Calculated properties

revPBE run on Cu2BiSb [P-6m2], -3% biaxial strain in the (0001) plane finished: density of electronic states g(E) within roughly 0.2 eV on either side of the Fermi level = 0.410 states/eV per atom, average v_F = 8.305 10⁵ m/s
GGA-PBE run on monoclinic IrPt3Ge2Si2 [Pm, no. 6] finished: d_min(Pt–first shell) = 2.394 Å, maximum distance from Pt to its first-shell neighbors = 3.181 Å
GGA-PBE run on Pt3Ni [Pm-3m], on the lattice of Fe3Ni finished: degree of spin polarisation around E_F = -27.53 %, largest on-site spin moment = 0.371 μ_B
GGA-PBE run on rhombohedral Hf3Sn3N8 [R-3m, no. 166] finished: enthalpy of formation = -0.74 eV per atom
GGA-PBEsol run on Bi5SbS9, 2D slab, biaxial in-plane strain ε = +2% finished: VBM depth below vacuum = 6.16 eV
GGA-PBEsol run on trigonal Cu2GaAlO4 [P-3m1, no. 164] finished: elastic modulus C33 = 539.1 GPa, elastic modulus C44 = 33.42 GPa
GGA-PBE run on HfZrSn4S12, sheet, +1% uniaxial strain along a shortest lattice vector finished: theoretical E_g (direct) = 1.065 eV
GGA-PBEsol run on rhombohedral ScBiFe2O6 [R3, no. 146] finished: unit cell dimension a = 5.276 Å, c = 13.60 Å, crystal density = 7.013 g/cc, mean distance to the closest neighbouring atom = 1.983 Å